Experimentally, YRe2 (P63/mmc) has a = 5.396, c = 8.819 Å (MgZn2 type (C14)).
Q: What does DFT (PBE) give for YRe2 in P63/mmc?
A: The ρ is 13.65 g/cm^3, the average nearest-neighbour interatomic distance is 2.826 angstrom, the a-axis length is 5.419 angstrom, the cell parameter along the c axis is 8.829 angstrom and the avg. NN distance at the Y site (16 neighbors) is 3.206 angstrom.